Calculated properties

r²SCAN+rVV10 run on one Cr atom adsorbed on a freestanding 1H-MoS2 monolayer bearing one upper-surface V_S, at 6% biaxial tension, adatom arriving from the upper side, at its relaxed position finished: Bader partial charge of chromium = 0.65 e, Hirshfeld-partitioned spin magnetization on Cr = 4.03 μ_B, total magnetization = 2 μ_B, shortest Cr–Mo interatomic distance = 2.74 angstrom
DFT-r2SCAN run on Mo [Im-3m], Cr substituting for Mo at the unstable stacking fault for 1/2[11-1] slip on (112) finished: Bader charge on Cr at the site closest to the fault plane = 0.13 e, nearest-neighbour distance of Cr at the site closest to the fault plane = 2.507 angstrom, Bader charge on Cr in the bulk-like region far from the fault = 0.25 e, shortest interatomic distance to Cr at a site far from the fault = 2.70 angstrom, ΔV_rel at a site remote from the fault plane = -3.7 Å3